[r2SCAN+rVV10] C10H18N2O8Zn (space group P2_1/c): NN H–O separation = 0.99 angstrom, NN H–C separation = 1.09 angstrom, NN C–O separation = 1.24 angstrom, NN N–C separation = 1.33 angstrom, NN Zn–O separation = 2.05 angstrom